Simulation summary

When monoclinic Br₂I₄NaRb₂Rh (C2/m) is calculated with r²SCAN+D3(BJ) (remark: without LO-TO splitting), the highest zone-center phonon is 242 cm⁻¹.
We ran GGA-PBEsol on orthorhombic Al₃As₂BP₂ (Pmm2) and found that its volume is 19.2 Å³ per atom.
We ran r²SCAN on cubic hafnium monosilicide (Fm3̄m) and found that its longitudinal speed of sound in a polycrystal is 4.640 km/s, its transverse speed of sound in a polycrystal is 2.403 km/s and its elastic Debye temperature is 299.9 K.
When MgBeZn2S4 (R3m) is calculated with LAK (remark: doubtful: it includes the strain energy of another functional's geometry), the formation energy is -1.23 eV per atom.
We ran r²SCAN on monoclinic magnesium metaphosphate (C2/m) and found that its electron effective mass is 0.47 electron masses.
We ran HSE on monoclinic BaBi₂O₂SrTe₃ (Cm) (in the BaSrBi₂O₂Se₃ lattice) and found that its mean distance to the nearest neighbour is 2.482 Å and its mean distance from the Te site to its first shell of neighbours is 3.216 Å.
When triclinic As₃B₆PSb₂ (P1) is calculated with GGA-PBEsol, the electron effective mass is 0.29 electron masses.
We ran HSE06+D3(BJ) on monoclinic Br₆F₃Lu₂Y (C2/m) (remark: doubtful) and found that its hole mass (harmonic mean over directions) is 1.266 m_e.
We ran HSE on cubic AuCs₂F₆K (Fm3̄m) (in the Cs₂KCuF₆ lattice) (remark: doubtful: a missing or small moment may come from starting with too little spin, or none) and found that its theoretical band gap is 0.00 eV.
We ran PET-MAD-S 1.6 (machine-learned potential) on tetragonal AsFrNa₂Te₄ (I4̄2m) and found that its bulk modulus is 17 GPa.
We ran r²SCAN on tetragonal B₂La₂NiPdRh₄ (I4/mmm) (uniaxial [001] strain of +3%) (remark: without LO-TO splitting) and found that its highest zone-center phonon is 600 cm⁻¹.
We ran GGA-PBEsol on TiMo5 (P4/mmm) and found that its volume is 15.3 Å³ per atom.